First-principles data

Within r2SCAN, Mg₂TaN₃ [Cmc2₁] is found to have a bulk modulus of 130 GPa. CrZr₂S₄ [C2/m] was studied in r2SCAN, where its bulk modulus equals 69 GPa. Within r2SCAN, Mo2O3 [R-3c] is found to have a bulk modulus of 294 GPa. Within r2SCAN, Ti₃N₂ [R3̄c] is found to have a bulk modulus of 241 GPa. Sc2GeTe4 [R-3m] was studied in r2SCAN+rVV10, where its bulk modulus equals 34 GPa. Na₂TlBi [Fm3̄m] was studied in r2SCAN+rVV10, where its bulk modulus equals 27 GPa. CoRu₃ [P6₃/mmc] was studied in r2SCAN, where its bulk modulus equals 289 GPa. Within r2SCAN+U, Fe2WO6 [Pbcn] is found to have a bulk modulus of 206 GPa. Within r2SCAN, Ba₂SrY₂Cu₂PtO₁₀ [C2/m] is found to have a bulk modulus of 115 GPa. Y2V3O9 [P21] was studied in r2SCAN+U, where its bulk modulus equals 162 GPa. Er₂CoRu₃Ge₄ [P4̄m2] was studied in r2SCAN, where its bulk modulus equals 147 GPa. Within r2SCAN, Ti₄Co₄Ge₇ [I4/mmm] is found to have a bulk modulus of 173 GPa. C₄H₄N₈ [P2₁/c] was studied in r2SCAN, where its bulk modulus equals 12 GPa. Within r2SCAN, Nb₅Ni₄P₄ [I4/m] is found to have a bulk modulus of 228 GPa. Within r2SCAN+U, Sr₆FeRh₃O₁₂ [R32] is found to have a bulk modulus of 127 GPa. Within r2SCAN+rVV10, Hg2GeSe4 [I-4] is found to have a bulk modulus of 39 GPa. Within r2SCAN, LaMn₂Ge₂ [I4/mmm] is found to have a bulk modulus of 79 GPa. Eu₃InO [Pm3̄m] was studied in r2SCAN, where its bulk modulus equals 50 GPa. Within r2SCAN+U, Na₃FeO₃ [Cc] is found to have a bulk modulus of 60 GPa. umangite (Cu₃Se₂) was studied in PBEsol, where its bulk modulus equals 88 GPa. ScZr2N2 [Immm] was studied in r2SCAN, where its bulk modulus equals 163 GPa. HfCuSi [Pnma] was studied in r2SCAN, where its bulk modulus equals 165 GPa. SrScSi₄N₇ [P6₃mc] was studied in r2SCAN, where its bulk modulus equals 197 GPa. Within r2SCAN, layered LiRhO₂ [R3̄m] is found to have a bulk modulus of 135 GPa.